First-principles data

| crystal | case | theory | a_iso(¹⁴N) [MHz] | ¹⁴N anisotropic hyperfine constant b (A∥ = a + 2b) [MHz] | quadrupolar coupling constant C_Q for nitrogen-14 [MHz] | spin-up minus spin-down electron count in the atom's Voronoi cell [electrons] |
|---|---|---|---|---|---|---|
| beta-silicon nitride | antisite nitrogen on the silicon sublattice, charge 0, spin 1/2, about C1 symmetry, nucleus: N with 2 Si at 1.64 Å, 2.31 Å from the atom with the most spin | PBEsol on HSE06 geometries | 39.9 | 8.29 | -1.42 | 0.185 |